We ran r²SCAN on PdCd2Zn in Pmm2, orthorhombic and found that its formation energy per atom is -0.2 eV/atom. We ran vdW-DF-C09 on LaCoNiGe2 in P4/nmm, tetragonal (SL with (m, n) = (1, 1)) and found that its formation energy per atom is -0.6 eV/atom. When a sheet of NbS2 is calculated with PBE (remark: doubtful: it includes the strain energy of another functional's geometry), the formation energy per atom is -1.0 eV/atom. When CdHgO2 in P3m1, trigonal is calculated with SevenNet-l3i5 (machine-learned potential), the formation energy per atom is -0.6 eV/atom. We ran LDA on Ti4Al2BiSb in Pmm2, orthorhombic (SL with (m, n) = (2, 2)) and found that its formation energy per atom is -0.2 eV/atom. When HfSiC2 in P63mc, hexagonal is calculated with PBEsol, the formation energy per atom is 0.0 eV/atom. When Fe2CoNiB4 in Pm, monoclinic (SL with (m, n) = (1, 1)) is calculated with PBEsol (remark: doubtful: it includes the strain energy of another functional's geometry), the formation energy per atom is -0.4 eV/atom. When In6N2P2SbAs in P3m1, trigonal (SL with (m, n) = (2, 2)) is calculated with PBEsol, the formation energy per atom is 0.1 eV/atom. We ran LDA on a sheet of ZrSSe and found that its formation energy per atom is -1.5 eV/atom. We ran PBE on AlInGa2N2As2 in Pmm2, orthorhombic (SL with (m, n) = (2, 2)) and found that its formation energy per atom is -0.2 eV/atom. When cubic caesium lead fluoride is calculated with SevenNet-l3i5 (machine-learned potential), the formation energy per atom is -2.6 eV/atom. When PtCoSi2 in Pmc21 is calculated with r²SCAN (remark: doubtful: it includes the strain energy of another functional's geometry), the formation energy per atom is -0.6 eV/atom. When TaNb3As2P2 in Pmm2 is calculated with rSCAN (remark: doubtful: it includes the strain energy of another functional's geometry), the formation energy per atom is -0.9 eV/atom. We ran AM05 on Y2In in P63/mmc, hexagonal (remark: doubtful: it includes the strain energy of another functional's geometry) and found that its formation energy per atom is -0.4 eV/atom. We ran PET-OMat-S (machine-learned potential) on Ru2Co3Ni3 in P-4m2 and found that its formation energy per atom is 0.2 eV/atom. We ran rev-vdW-DF2 on a 2D sheet of CoTe2 (cobalt ditelluride) and found that its formation energy per atom is -0.1 eV/atom.